Calculated properties

| crystal | symmetry | case | expt. | functional | remark | result |
|---|---|---|---|---|---|---|
| InSc3O6 | Cm | +2.4% biaxial strain in the (010) plane | - | DFT (PBEsol) | - | electron effective mass m* 0.58 m_e |
| Ag2CdVF7 | Imma | - | - | DFT (r2SCAN) | - | total magnetic moment per atom 0.18 μ_B/atom |
| monoclinic ordered NbAs$_{0.125}$P$_{0.875}$ | C2 | +1.5% biaxial strain in the (001) plane | - | DFT (PBE) | - | unit-cell parameter a 4.825 angstrom; b-axis lattice constant 11.63 angstrom; cell length c 9.446 angstrom; mass density 6.485 g/cm^3; mean NN distance 2.541 angstrom; minimum first-shell coordination distance d$_{min}$ of Nb 2.520 angstrom |
| monoclinic Mn$_{3}$Nb$_{2}$O$_{8}$ | C2/c | - | - | DFT (r2SCAN) | - | total magnetic moment per atom 0.00 μ_B/atom |
| hexagonal germanium carbide (GeC) | P-6m2 | - | - | rSCAN | doubtful: it includes the strain energy of another functional's geometry | relative energy vs. the Pm polymorph 879.4 meV per atom |
| tetragonal TiAgSi$_{2}$ | P4/nmm | - | - | DFT (PBE) | - | calculated energy band gap 0.00 eV |
| rhombohedral Sc$_{2}$InGaO$_{6}$ | R-3 | R-3 order with 0% unlike pairs | - | DFT-LDA | - | cell volume per atom 11.1 A^3/atom |
| rhombohedral AgNaCl$_{2}$ | R-3m | - | - | DFT (PBEsol) | without LO-TO splitting | maximum zone-center phonon frequency (no LO-TO splitting) 186 cm⁻¹ |
| monoclinic Zn$_{3}$CdS$_{2}$SeTe | Cm | +1% biaxial strain in the (001) plane | - | DFT (PBEsol) | - | calculated direct band gap 0.409 eV |
| rhombohedral ordered Si$_{0.5}$Ge$_{0.5}$ | R3m | +0.5% biaxial strain in the (0001) plane | Si0.5Ge0.5 (alloy, amorphous): optical gap 1.45 eV (film, hydrogenated a-Si,Ge:H, about 50 at.% Ge, glow discharge, Tauc plot) | DFT (PBE) | - | calculated energy band gap 0.31 eV |
| TiAgCoAl | P4mm | - | - | DFT-LDA | doubtful: it includes the strain energy of another functional's geometry | formation energy -0.32 eV atom⁻¹ |
| orthorhombic Ag$_{3}$Cu$_{3}$Sn$_{2}$ | Pmm2 | - | - | DFT (PBEsol) | - | maximum first-shell bond length around silver 3.020 angstrom |
| orthorhombic PtNiSi$_{2}$ | Pmn2$_{1}$ | - | - | DFT (PBE) | - | mean density of states in a window of roughly ±0.2 eV centred on E$_{F}$ 0.270 states/eV per atom |
| orthorhombic Mg$_{3}$Mn$_{4}$O$_{7}$ | Immm | -1.2% biaxial strain in the (100) plane | - | PET-OMat-S (machine-learned potential) | - | strain energy 2.822 meV per atom; avg. in-plane stress (+ = tension) -3.506 GPa |
| orthorhombic InAlAsSb | Ima2 | Cm order | - | DFT (PBEsol) | - | mass density 4.924 g/cm^3; mean NN distance 2.577 angstrom; unit-cell parameter a 8.630 angstrom; b-axis lattice constant 8.650 angstrom; cell length c 12.23 angstrom |
| 4H-zinc sulfide | P6$_{3}$mc | -1.5% biaxial strain in the (0001) plane | unstrained ZnS (4H, P63mc): a = 3.814, c = 12.46 Å; unstrained ZnS (hexagonal, P63mc): density 4.09 g/cm³ | DFT (PBE) | - | unit-cell parameter a 3.791 angstrom; cell length c 12.71 angstrom; mass density 4.093 g/cm^3; mean NN distance 2.338 angstrom; minimum first-shell coordination distance d$_{min}$ of Zn 2.338 angstrom; maximum first-shell bond length around zinc 2.356 angstrom |
| HfZrSe2Te2 | Pm | - | - | DFT-LDA | - | calculated energy band gap 0.00 eV |
| tetragonal Bi$_{2}$RuAlO$_{6}$ | P4/mmm | - | - | DFT (PBE) | - | total magnetic moment per atom 0.07 μ_B/atom |
| orthorhombic NiCo$_{2}$B | Pnma | +0.75% biaxial strain in the (001) plane | - | PET-OMat-S (machine-learned potential) | - | strain energy 0.999 meV per atom; avg. in-plane stress (+ = tension) 2.270 GPa |
| cubic PbTaO$_{3}$ | Pm-3m | at 20 GPa | - | WC | - | calculated energy band gap 0.00 eV |
| Au2P3 | C2/m | at 4.5 GPa | - | DFT (PBE) | - | maximum first-shell bond length around gold 2.336 angstrom; volume change -4.933 % |
| rhombohedral Sc$_{2}$YAlO$_{6}$ | R3 | - | - | DFT (PBEsol) | - | formation energy -3.44 eV atom⁻¹ |
| Mg3Sc | P63/mmc | - | - | DFT (r2SCAN) | - | formation energy 0.24 eV atom⁻¹ |
| PbSnO2 | P4mm | +0.5% uniaxial strain along [110] | - | HSE06@PBE | - | calculated direct band gap 2.486 eV |
| trigonal BaMg$_{2}$P$_{2}$ | P-3m1 | +1.5% biaxial strain in the (0001) plane | - | DFT (PBEsol) | - | lowest ω$_{opt}$(Γ) (< 0 if imaginary) 106.7 cm⁻¹; mean high-frequency relative permittivity 8.544; mean long-wavelength refractive index 2.923 |
| tetragonal SrRuO$_{2}$S | P4/mmm | - | - | DFT (PBE) | doubtful | highest spin moment of any atom 0.358 μB |
| NiClI | - | nanosheet, +2.4% biaxial strain in its plane | - | LDA+U | doubtful | highest spin moment of any atom 1.538 μB |
| trigonal ScBN$_{2}$ | P3m1 | on the lattice of InBN2 | - | LAK | doubtful | electron effective mass m* 0.95 m_e |
| Sn$_{2}$PtSSe$_{5}$ | - | nanosheet, +1.5% biaxial strain in its plane | - | DFT (PBEsol) | doubtful | ionization potential 5.82 eV |
| KLiTa2O6 | R32 | at 8 GPa | - | BLYP | - | calculated energy band gap 2.83 eV |
| trigonal Cd$_{2}$ZnSe$_{3}$ | P3m1 | - | - | MACE-MPA-0 (machine-learned potential) | - | formation energy -0.65 eV atom⁻¹ |
| monoclinic Ca$_{7}$CoPt$_{2}$O$_{12}$ | C2 | - | - | PBE+U | - | formation energy -2.55 eV atom⁻¹ |